| Compound | Space group | Case | Theory | Remark | Result |
|---|---|---|---|---|---|
| Re2STe3 | P-3m1 | - | rVV10 | doubtful: the cell is unstable against strain in DFT | elastic stiffness c11 27.95 GPa; elastic stiffness c12 46.52 GPa; elastic stiffness c13 23.85 GPa; elastic stiffness c33 52.07 GPa; elastic stiffness c44 11.17 GPa |
| Cd1 S4 Se2 Zn5 | P3m1, No. 156 | at a pressure of 1 GPa | GLLB-SC | - | calculated smallest valence-to-conduction band gap at the same k-point 2.586 eV |
| Al3 Ga3 P2 Sb4 | P3m1, No. 156 | uniaxially strained by +1.5% along [11-20], zero transverse strain | DFT-r2SCAN | without LO-TO splitting | highest Γ-point phonon frequency 415 cm⁻¹ |
| Cs1 Ge1 I6 Sb1 | P312, No. 149 | at a pressure of 2 GPa | PBE0 | - | calculated smallest valence-to-conduction band gap at the same k-point 3.534 eV |
| ordered K0.5Li0.5CuBr2 | I222, No. 23 | - | DFT-r2SCAN | - | lowest zone-center optical phonon frequency (negative if imaginary) 35.88 cm⁻¹; orientationally averaged electronic relative permittivity εr,∞ 3.316; n∞ (orientational average) 1.821 |
| P2 Rh1 Ru1 Sr1 | I-4m2, No. 119 | - | HSE03 | - | DOS near EF (about ±0.2 eV) 0.270 states/eV per atom |
| Au3 In1 | P4/mmm, No. 123 | - | BEEF-vdW | - | ΔEf -0.1 eV atom⁻¹ |
| ordered CsBaAs0.5Sb0.5 | P4mm, No. 99 | - | HSE12 | - | calculated smallest valence-to-conduction band gap at the same k-point 1.692 eV |
| Mn3 Pt1 | Pm-3m, No. 221 | ε_biax = +3% in the (110) plane, all other strains zero | DFT-PBEsol | doubtful | net magnetization 0.3 Bohr magnetons per atom |
| cubic double perovskite Sr2AlTaO6 | - | uniaxially strained by +2.4% along [001], zero transverse strain | DFT (LDA) | - | E(ε) − E(0) 6.550 meV atom⁻¹; applied uniaxial stress (σ > 0 for tension) 7.331 GPa |
| CuAl6Ge2 | P-62m | - | DFT-PBEsol | - | theoretical density 4.185 g cm⁻³; mean nearest-neighbor separation 2.543 Å; a-axis length 6.681 Å; c lattice constant 3.805 Å; avg. NN distance at the Cu site (9 neighbors) 2.528 Å |
| As2 In3 S1 | P-3m1, No. 164 | - | DFT-HSE06 | - | DOS near EF (about ±0.2 eV) 0.154 states/eV per atom; Voigt–Reuss–Hill shear modulus 38.82 GPa; aggregate Young's modulus Y (VRH) 98.80 GPa; elastic stiffness c11 125.2 GPa; elastic stiffness c12 47.44 GPa; elastic stiffness c13 45.32 GPa |
| Ca2LaTaO6 | P21/c | - | DFT-r2SCAN | - | calculated smallest valence-to-conduction band gap at the same k-point 4.648 eV |
| Cu1 Hf4 Sc1 | P4/mmm, No. 123 | - | DFT-HSE06 | doubtful: it includes the strain energy of another functional's geometry | ΔEf 0.0 eV atom⁻¹ |
| Ga1 Sr1 | C2/m, No. 12 | - | PET-OMAD-S (machine-learned potential) | - | atomic volume 34 Å3/atom |
| Lu1 O4 Sb1 | C2/c, No. 15 | - | DFT-PBEsol | - | static εr 15 |